First-principles data

Task: estimate the PBEsol result for Hg substituting for Au in Ca4AuBi3 (P4/mmm) (1 in 4).
Answer: density of states within about 0.4 eV of the Fermi energy 0.364 states/eV per atom

Task: estimate the HSE06 result for a Cu substitutional on Pt (Cu_{Pt}) (12-fold site) in Pt₂Co (P6̄2m) (1 in 18).
Answer: density of states within about 0.4 eV of the Fermi energy 0.319 states/eV per atom, spin polarization around the Fermi energy -20.10 %, M_tot per cell 25.68 μ_B and highest spin magnetic moment among all atomic sites 2.528 μ_B

Q: What does PBEsol give for a Sr substitutional on La (Sr_{La}) in In₈IrLa₂ (Cmmm) (1 in 6)?
A: The density of states within about 0.4 eV of the Fermi energy is 0.409 states/eV per atom.

Task: estimate the PBEsol result for a Sn substitutional on Al (Sn_{Al}) in AlGa₄Cu (I4/mcm) (1 in 4).
Answer: density of states within about 0.4 eV of the Fermi energy 0.347 states/eV per atom

Q: What does r2SCAN give for NiPdSr₂As₄ (Pm)?
A: The density of states within about 0.4 eV of the Fermi energy is 0.371 states/eV per atom.

Q: What does r2SCAN give for a Cr substitutional on Ru (Cr_{Ru}) (site 1 of 2) in Ru₂SnPbO₆ (R3) (1 in 6)?
A: The density of states within about 0.4 eV of the Fermi energy is 0.375 states/eV per atom, the spin polarization around the Fermi energy is -75.59 %, the M_tot per cell is 8 μ_B and the highest spin magnetic moment among all atomic sites is 2.557 μ_B.

Q: What does r2SCAN give for Ir₅Nb₄ (I4/mmm) (remark: doubtful: the cell's symmetry or starting geometry may have kept it from a lower structure)?
A: The density of states within about 0.4 eV of the Fermi energy is 0.685 states/eV per atom.

Task: estimate the HSE06 result for ZrSc₃ (C2/m).
Answer: density of states within about 0.4 eV of the Fermi energy 1.211 states/eV per atom